Simulation summary

Calculations on the point defect Pt_Al in ordered In0.25Al0.75P (P-43m) (alloy with ordered site occupancies) with r²SCAN yield a distance from the Pt atom to its nearest neighbour, P (charge +2) of 2.33 Å, a displacement of the Pt atom from the lattice site (charge +2) of 0.01 Å, a distance from the Pt atom to its nearest neighbour, P (charge +1) of 2.34 Å, a displacement of the Pt atom from the lattice site (charge +1) of 0.05 Å, a distance from the Pt atom to its nearest neighbour, P (charge 0) of 2.35 Å and a displacement of the Pt atom from the lattice site (charge 0) of 0.10 Å.